Computed values

When the HfTiCu (1 1 0) surface in I4mm (8.6 Å thick layer) is calculated with PBEsol, the E_surf is 2.15 J m-2.

When the (11-20) surface of CaPtP in P-6m2 (16.1 Å film) is calculated with PBEsol, the E_surf is 1.34 J m-2.

We ran PBEsol on the (100) surface of ZnIn2SnSb4 in I-42m (9.6 Å film) and found that its E_surf is 0.68 J m-2.

We ran HSE06 on the (101) surface of Sc4Zn in I4/mmm (9.6 Å film) (remark: doubtful: it includes the strain energy of another functional's geometry) and found that its E_surf is 1.43 J m-2.